DFT results

When the C(Si)-F(O) complex in alpha-quartz silica (P3₂21) (charge 0, spin 1/2, about C1 symmetry, nucleus: O with 1 C at 1.37 Å and 1 Si at 1.64 Å, 1.37 Å from the atom with the most spin) is calculated with HSE06, the spin-up minus spin-down p occupation in the atom's PAW sphere is 0.065 electrons.
We ran HSE06 on the N(O)-N(O) complex in m-hafnium oxide (charge +2, spin 1, on the O site with 3 Hf at a mean 2.08 Å and the O site with 3 Hf at a mean 2.08 Å, about C1 symmetry, nucleus: N with 1 N at 1.27 Å and 3 Hf at 2.26 to 2.35 Å, part of the defect, 1.27 Å from the atom with the most spin) and found that its spin-up minus spin-down p occupation in the atom's PAW sphere is 0.464 electrons.
We ran HSE06 on the C(O) defect in alpha-alumina (R-3c) (charge 0, spin 1, about C2 symmetry, nucleus: O with 4 Al at 1.86 to 1.95 Å, 2.91 Å from the atom with the most spin, mean of 2 alike) and found that its spin-up minus spin-down p occupation in the atom's PAW sphere is 0.009 electrons.